[TASK] a Si dangling bond (backed by three O) near the interface of nitrided SiO2 on Si(001), 5.9 Å into the amorphous SiO2 from interface 1 (remark: one site in one model; shallow levels aren't counted): stable charge across the gap of Si = 0.00 e